Pb3SnO5 in P21, no. 4, (101)-oriented surface; r2SCAN+rVV10; surface energy 0.46 J/m²
barytocalcite BaCa(CO3)2, (100)-oriented surface; r2SCAN meta-GGA; surface energy 0.43 J/m²